DFT results

When Al(C2H5)3 adsorbed on the mixed aluminum/iridium-terminated (110) face of IrAl already covered with 2.9 PF3 species per square nanometer (slab cell with a surface area of 1.02 nm²) is calculated with rev-vdW-DF2 (remark: a bond is so stretched that an adsorbate may be little more than its pieces; an adsorbed state may be short-lived; it may split as it lands), the shortest bond from adsorbate Al to surface Ir is 2.61 Å, the shortest bond from adsorbate Al to surface Al is 2.84 Å, the shortest bond from adsorbate C to surface Ir is 2.24 Å, the Al-H bond length within the adsorbate is 1.99 Å, the longest C-C bond length within the adsorbate is 1.54 Å and the longest Al-C bond length within the adsorbate is 2.05 Å.